{"formula": "rhombohedral InGeS", "sg": "R3̄m", "xc": "r2SCAN+rVV10", "bulk modulus [GPa]": 39}
{"formula": "6H-Ba₃InRu₂O₉", "xc": "r2SCAN meta-GGA", "density [g/cm³]": 6.85, "energy above competing phases [meV/atom]": -2, "cohesive energy [eV/atom]": 5.27}
{"formula": "monoclinic Ti₄CO₅", "sg": "C2/m", "xc": "r2SCAN meta-GGA", "ratio of the second-greatest to the greatest of the three principal plasma energies": 0.78, "share of sunlight that a flat surface absorbs [%]": 66, "transmittance of daylight through a film 10 nm thick [%]": 72, "plasmonic quality −ε1/ε2 at 633 nm": 0.00, "reflectance at 633 nm [%]": 20, "contrast of the reflectance between polarisations at 633 nm [points]": 14}
{"formula": "SrGeO3", "sg": "P-1", "xc": "r2SCAN meta-GGA", "formation energy [eV per atom]": -2.50}
{"formula": "monoclinic Ga₃AlN₄", "sg": "Pm", "xc": "TASK", "calculated excess of the least direct gap over the band gap in TASK [eV]": 0.00}
{"formula": "tetragonal LaRhGa₄Ge₂", "sg": "P4/mmm", "xc": "linear response in r2SCAN", "electron-phonon coupling λ": 0.69}
{"formula": "antiperovskite Sr3SbN", "sg": "Pm-3m", "xc": "r2SCAN+rVV10", "density [g/cm³]": 4.81, "energy above competing phases [meV/atom]": -105, "cohesive energy [eV/atom]": 3.85}
{"formula": "rhombohedral NaSn₄Se₈", "sg": "R3̄m", "xc": "r2SCAN+rVV10", "spin polarisation of the current, negative for the minority spin [%]": 0.00, "root-mean-square Fermi velocity [10⁵ m/s]": 5.16, "lowest plasma frequency of any direction [eV]": 1.22, "resistivity times mean free path [10⁻¹⁶ Ω m²]": 46.4, "resistivity times mean free path, along the best axis [10⁻¹⁶ Ω m²]": 34.4, "resistivity times mean free path, along the worst axis [10⁻¹⁶ Ω m²]": 154.7}